Calculated properties

compound	case	functional	result
gaseous Cr(tBu-dad)2	from the crystal with space group P-1, 4 formula units per primitive cell	r2SCAN on an unrelaxed geometry taken from a crystal	energy of the S = 0 state relative to the S = 1 state 119 kJ/mol; energy of the S = 2 state relative to the S = 1 state 144 kJ/mol
gaseous Ni(C14H14) (C14H14 has SMILES C(=CCc1cc[cH-]c1)Cc1cc[cH-]c1)	from the crystal with space group P21/c, 8 formula units per primitive cell	r2SCAN on an unrelaxed geometry taken from a crystal	energy of the S = 0 state relative to the S = 1 state 92 kJ/mol